Simulation summary

spinel CoCr2O4 (Fd-3m) by PBE -> formation energy -1.66 eV/atom [experiment: formation enthalpy -1432.2 kJ/mol (spinel, 298 K)]
orthorhombic LiInS2 by HSE06 -> formation energy -1.08 eV/atom